Simulation summary

| formula | system | functional | remark | result |
|---|---|---|---|---|
| bare Ru(0001) | reaction [C4H9S]* + AlEt3 → Et* + [C4H9S]AlEt2 (AlEt3 = triethylaluminium) at a full inhibitor layer of butanethiol (bound by BuSH → C4H9S* + ½ H2; 5.7 per nm²), less one molecule per cell,, 1.57 nm² cell, gas at 10 Pa | transition-state theory on r²SCAN+rVV10 | not checked against measurements; no saddle was found; the products lie above the transition state; with estimated vibrations | log10 of the probability of reaction per gas-surface collision at 250 °C -11.9 |
| bare TiN(100) | reaction [C6H13S]* + Mo(CO)6 → [C6H13S]Mo(CO)5* + CO at a full inhibitor layer of hexanethiol (bound by HexSH → C6H13S* + ½ H2; 5.6 per nm²), less one molecule per cell,, 1.78 nm² cell, gas at 10 Pa | transition-state theory on optB88-vdW//r²SCAN+rVV10 | not checked against measurements; a higher saddle may lie on the way; from a constrained structure, not a true saddle; with estimated vibrations | Arrhenius activation energy Ea with the adsorbed state as initial state, T = 250 °C 2.99 eV; log10(k/s⁻¹) from the adsorbed state at 250 °C -18.2; log10 of the probability of reaction per gas-surface collision at 250 °C -28.8 |
| NH2/NH-terminated amorphous Si3N4 (4.3 NH2/nm², 4.3 NH/nm²) | reaction N-H* + Ru(EtCp)2 → N-Ru(EtCp)* + EtCpH (Ru(EtCp)2 = bis(ethylcyclopentadienyl)ruthenium) at a full inhibitor layer of 1,2-ethanedithiol (bound by ethanedithiol + NH2* → C2H5S2* + NH3; 3.4 per nm²), less one molecule per cell,, 1.16 nm² cell, gas at 10 Pa | transition-state theory on optB88-vdW//r²SCAN+rVV10 | not checked against measurements; a lower path may exist; an unconfirmed saddle; its edge-sharing tetrahedra may be unusually reactive; one patch of a glass that a learned potential made; the reference layer relaxed to a lower form; the separated products may be too high; the slab has a lower form; with estimated vibrations | log₁₀ of the net reaction rate per surface site (s⁻¹) at 150 °C, side reactions ignored -21.8; log₁₀ of the net reaction rate per surface site (s⁻¹) at 250 °C, side reactions ignored -17.9; log₁₀ of the net reaction rate per surface site (s⁻¹) at 350 °C, side reactions ignored -15.2 |
| amorphous HfO2 with 6.7 OH/nm² | reaction GaCl3 → GaCl2* + Cl* at a full inhibitor layer of (dimethylamino)trimethylsilane (bound by SiMe3(NMe2) + H* → SiC3H9* + C2H7N; 2.5 per nm²), 1.19 nm² cell, gas at 10 Pa | transition-state theory on rev-vdW-DF2//r²SCAN+rVV10 | not checked against measurements; one patch of a glass that a learned potential made; the product can fall back, so it assumes a further step that takes 1 s; with estimated vibrations | log₁₀ of the net reaction rate per surface site (s⁻¹) at 150 °C, side reactions ignored -15.5; log₁₀ of the net reaction rate per surface site (s⁻¹) at 250 °C, side reactions ignored -12.6; log₁₀ of the net reaction rate per surface site (s⁻¹) at 350 °C, side reactions ignored -12.3 |
| clean W(110) | tetrakis(dimethylamido)molybdenum adsorbed on a full inhibitor layer of aniline (bound by aniline → C6H6N* + ½ H2; 2.7 per nm²), less one molecule per cell,, 1.48 nm² cell | transition-state theory on optB88-vdW//r²SCAN+rVV10 | not checked against measurements; its electronic state is in doubt; with estimated vibrations | Arrhenius activation energy of molecular desorption at 250 °C 0.96 eV; log10 of the molecular desorption rate constant in s⁻¹ at 150 °C 7.2; log10 of the molecular desorption rate constant in s⁻¹ at 250 °C 9.4; log10 of the molecular desorption rate constant in s⁻¹ at 350 °C 10.9 |
| amorphous Al2O3 with 7.2 OH per nm² | reaction O-H* + MoO2Cl2 → O-MoO2Cl* + HCl at a full inhibitor layer of pinacolborane (bound by HBpin + H* → BC6H12O2* + H2; 2.7 per nm²), 1.11 nm² cell | rev-vdW-DF2//r²SCAN+rVV10 | not checked against measurements; from a constrained structure, not a true saddle; one patch of a glass that a learned potential made; the slab has a lower form | TS energy relative to separated reactants 0.61 eV; activation barrier relative to the adsorbed state 1.11 eV |
| amorphous SiO2 with 4.1 OH per nm² | reaction O-[C3H9Si]* + AlH3(NMe3) → O-AlH2(NMe3)* + [C3H9Si]H (AlH3(NMe3) = trihydrido(trimethylamine)aluminium) at a full inhibitor layer of (dimethylamino)trimethylsilane (bound by SiMe3(NMe2) + H* → SiC3H9* + C2H7N; 2.8 per nm²), 1.45 nm² cell, gas at 10 Pa | transition-state theory on ωB97M-V//r²SCAN+rVV10 | not checked against measurements; one patch of a glass that a learned potential made; the slab has a lower form; with estimated vibrations | log10(k/s⁻¹) from the adsorbed state at 250 °C 1.8 |
| clean Cu(110) | reaction Ru(tmm)(CO)3 → Ru(tmm)(CO)2* + CO* (Ru(tmm)(CO)3 = tricarbonyl(trimethylenemethane)ruthenium) at a full inhibitor layer of aniline (bound by aniline → C6H6N* + ½ H2; 3.7 per nm²), 1.08 nm² cell | rev-vdW-DF2//r²SCAN+rVV10 | not checked against measurements | energy of the adsorbed products relative to the separated reactants 0.14 eV |
| amorphous MoO3 surface bearing 4.1 OH groups per square nanometer, a model of the native oxide on Mo metal | bis(ethylcyclopentadienyl)ruthenium adsorbed on a full inhibitor layer of butanethiol (bound by BuSH + OH* → C4H9S* + H2O; 4.1 per nm²), less one molecule per cell,, 1.46 nm² cell | r²SCAN+rVV10 | not checked against measurements; one patch of a glass that a learned potential made | non-dissociative adsorption energy (negative if bound) -0.99 eV |
| clean Mo(110) | reaction C4H9S* → C4H9* + S* at a full inhibitor layer of butanethiol (bound by BuSH → C4H9S* + ½ H2; 5.9 per nm²), 1.54 nm² cell | optB88-vdW//r²SCAN+rVV10 | r2SCAN+rVV10 missed its lab check on layers' densities and losses; the products may lie far above their lowest places | reaction energy before product desorption -0.14 eV |
| clean Ru(0001) compared with amorphous SiO2 with an OH density of 4.1 nm⁻² | initial uptake of Si(NCO)4 with no inhibitor, precursor at 10 Pa | transition-state theory on rev-vdW-DF2//r²SCAN+rVV10 (no better than guessing on published processes) | this method missed its lab check on sticking probabilities; first steps on ideal surfaces, not a film's selectivity; one patch of a glass that a learned potential made; the reference surface relaxed to a lower form; the slab has a lower form; this approach missed its lab check on selectivity; uptake on Ru(0001) may be too high | log10 of the ratio of the uptake rate on Ru(0001) to that on SiO2 at 150 °C 11.0; log10 of the ratio of the uptake rate on Ru(0001) to that on SiO2 at 250 °C 10.4 |
| amorphous Ta2O5 surface of 4.7 OH/nm² carrying the O-MoO2Br* product of the MoO2Br2 step O-H* + MoO2Br2 → O-MoO2Br* + HBr | reaction MoO2Br* + H2 → MoHOBr(OH)*, 1.27 nm² cell, gas at 10 Pa | transition-state theory on ωB97M-V//r²SCAN+rVV10 | not checked against measurements; one patch of a glass that a learned potential made; the precursor's own reaction is doubtful; the reference surface relaxed to a lower form; the slab has a lower form; with estimated vibrations | log10(k/s⁻¹) from the adsorbed state at 250 °C -6.3 |
| bare Ir(111) | reaction Hf(NMe2)4 → C8H23HfN4* + H* (by C-H scission; Hf(NMe2)4 = tetrakis(dimethylamido)hafnium) at a full inhibitor layer of aniline (bound by aniline → aniline*; 1.3 per nm²), less one molecule per cell,, 1.59 nm² cell, gas at 10 Pa | transition-state theory on rev-vdW-DF2//r²SCAN+rVV10 | not checked against measurements; with estimated vibrations | Arrhenius activation energy Ea with the adsorbed state as initial state, T = 250 °C 0.54 eV; log10(k/s⁻¹) from the adsorbed state at 250 °C 7.9; log10(k_rev/s⁻¹) at 250 °C 4.8; log10 of the probability of reaction per gas-surface collision at 250 °C 0.0 |
| Si(100)-(2×1), with one H on each dimer atom, carrying the product of Mo(PhEt)2 → Mo(PhEt)* + PhEt (with further changes of bonds) | reaction MoH2(PhEt)* + H2 → MoH3(PhEt·H)*, 1.18 nm² cell | r²SCAN+rVV10 | the precursor's own reaction is doubtful | TS imaginary frequency (lower bound) 1006 cm^-1; ΔE_ZPE of the transition state with respect to the isolated reactants 0.11 eV |
| wurtzite CoO(0001) with 5.7 bridging OH per nm² (a model of cobalt's native oxide), carrying the product of O-H* + Mo(NMe2)4 → O-Mo(NMe2)3* + HNMe2 | H2 adsorbed, 1.40 nm² cell, gas at 10 Pa | transition-state theory on rev-vdW-DF2//r²SCAN+rVV10 | not checked against measurements; the precursor's own reaction is doubtful; the reference surface relaxed to a lower form; this method nearly closes the oxide's gap | log10 of the equilibrium fractional coverage of the molecular (non-dissociated) precursor state at 250 °C, ignoring its reactions -8.2 |
| amorphous-like RuO2 layer on Ru(0001) with 3.8 surface OH per nm² (modelling Ru's native oxide) | reaction Zr(NMe2)4 → C8H23N4Zr* + H* (by C-H scission; Zr(NMe2)4 = tetrakis(dimethylamido)zirconium), 1.57 nm² cell | rev-vdW-DF2//r²SCAN+rVV10 | r2SCAN+rVV10 missed its lab check on barriers; its electronic state is in doubt; one patch of a glass that a learned potential made | TS energy relative to separated reactants -1.55 eV |
| distorted bare cubic TaN(100) surface | MoCl5 adsorbed on a full inhibitor layer of bis(dimethylamino)dimethylsilane (bound by SiMe2(NMe2)2 → SiC4H12N* + C2H6N*; 1.3 per nm²), less one molecule per cell,, 1.54 nm² cell | transition-state theory on r²SCAN+rVV10 | not checked against measurements; its electronic state is in doubt; the ideal slab's distortion is peculiar to this cell; with estimated vibrations | Arrhenius activation energy of molecular desorption at 400 °C 8.26 eV; log10 of the desorption prefactor of the molecularly adsorbed species in s⁻¹ at 400 °C 19.6; log10 of the molecular desorption rate constant in s⁻¹ at 250 °C -60.0; log10 of the molecular desorption rate constant in s⁻¹ at 400 °C -42.2; log10 of the molecular desorption rate constant in s⁻¹ at 550 °C -31.0 |
| hydroxylated wurtzite ZnO(0001), with 5.6 bridging OH per nm² | bis(ethylcyclopentadienyl)ruthenium adsorbed on a full inhibitor layer of (dimethylamino)trimethylsilane (bound by SiMe3(NMe2) + H* → SiC3H9* + C2H7N; 2.8 per nm²), less one molecule per cell,, 1.44 nm² cell, gas at 10 Pa | transition-state theory on optB88-vdW//r²SCAN+rVV10 | not checked against measurements; the polar slab has an unscreened field; with estimated vibrations | log10 of the equilibrium fractional coverage of the molecular (non-dissociated) precursor state at 250 °C, ignoring its reactions -3.5 |
| clean Pt(111) | reaction MoCl5 → MoCl4* + Cl* at a full inhibitor layer of butanethiol (bound by BuSH → C4H9S* + ½ H2; 5.4 per nm²), less one molecule per cell,, 1.67 nm² cell, gas at 10 Pa | transition-state theory on r²SCAN+rVV10 | not checked against measurements; from a constrained structure, not a true saddle; the inhibitors move aside, over an unknown barrier; with estimated vibrations | Arrhenius activation energy Ea with the adsorbed state as initial state, T = 400 °C 0.80 eV; log10 of the frequency factor for reaction of the adsorbed molecule in s⁻¹ at 400 °C 13.2; log10(k/s⁻¹) from the adsorbed state at 400 °C 7.2; log10(k_rev/s⁻¹) at 400 °C 7.3; log10 of the gross forward rate per site in s⁻¹ at 400 °C, not corrected for the reverse reaction 4.1 |